(101) surface of α-cristobalite SiO<sub>2</sub> with 4.9 Q³ silanols/nm², band of the symmetric Hf-C stretch of CH bonded to two C and Hf (mixed with the skeletal bend at Hf bonded to five C and three O; one mode per cell) at the reacting site after the step O-Hf(C5H5)(NMe2)(OH)* + H2O → O-Hf(C5H5)(OH)2* + HNMe2 (earlier: HfCp(NMe2)3 binds at O-H and loses NMe2 as HNMe2, then H2O replaces the grafted group's NMe2 with OH, releasing HNMe2), cell covering 1.6 square nanometres by r²SCAN+rVV10 (remark: such values missed their lab check in r2SCAN+rVV10; the product may have lower forms; less sure, as it couples to atoms that were held) => harmonic frequency ω 303 1/cm, harmonic wavenumber ν̃ of the deuterated analogue (D instead of H) 285 1/cm